Compound; System; Method; Remark; O K-edge absorption cross section at the 1st of 3 peaks [Mb]; Oxygen K-edge photoabsorption cross section at peak 2 of 3 [Mb]; σ_abs at the 3rd of 3 O K-edge peaks [Mb]
amorphous InGaZnO4; "O atom (neighbours Ga at 1.86 Å (which has 4 O), Zn at 1.98 Å (4 O), Zn at 2.24 Å (4 O), In at 2.25 Å (5 O); 2.43 Å from the defect) at an O vacancy (charge +2; the missing O was bonded to 2 In, 1 Ga and 1 Zn; nearest metals Ga at 2.1 Å, In at 2.4 Å, Zn at 2.6 Å, In at 2.8 Å and Zn at 3.2 Å), 1 eV broadening, energy scale calibrated to ZnO's measured peak"; LAK with a full core hole on r²SCAN geometries; "not checked against measurements; a learned potential made the glass; includes a lasting rearrangement of the glass"; 1.08; 0.64; 0.32